Computed values

With MACE-MPA-0 (machine-learned potential), we obtain for La2Rh4ZnGe3 [P-4m2] a bulk modulus K of 109 GPa.

Calculations on ZnCd2HgSe4 [Cm] with GAM yield a bulk modulus K of 38 GPa.

With HSE06, we obtain for KLaO2 [P63/mmc] a bulk modulus K of 70 GPa.

Calculations on MgCuAl [No. 189] with PBEsol yield a bulk modulus K of 82 GPa.